First-principles data

rVV10 predicts that the tungsten molybdenum selenide WMoSe<sub>4</sub> (P-3m1, no. 164) has a lattice constant a of 3.354 Å, a lattice constant c of 26.31 Å, a density of 7.720 g/cm³ and a mean distance to the nearest neighbour of 2.571 Å.
DFT (PBEsol) gives the calcium hafnium nickel silicide CaHfNi<sub>4</sub>Si<sub>4</sub> (C2/m, no. 12) a lattice constant a of 10.24 Å, a lattice constant b of 3.832 Å, a lattice constant c of 7.671 Å, a density of 6.728 g/cm³, a mean distance to the nearest neighbour of 2.377 Å and a β of the conventional cell of 111.9 °.
DFT (PBEsol) predicts that the lithium barium phosphide LiBaP (P-62m, no. 189) (+1.6% biaxial strain in the (0001) plane) has a lattice constant a of 7.674 Å, a lattice constant c of 4.469 Å, a density of 3.831 g/cm³, a mean distance to the nearest neighbour of 3.010 Å, a shortest distance from Li to its first shell of neighbours of 2.854 Å and a longest distance from Li to its first shell of neighbours of 3.568 Å.
DFT (PBEsol) gives Sc2InN3 (C2/m) a lattice constant a of 16.60 Å, a lattice constant b of 3.212 Å, a lattice constant c of 5.560 Å, a density of 5.851 g/cm³, a mean distance to the nearest neighbour of 2.234 Å and a β of the conventional cell of 109.1 °.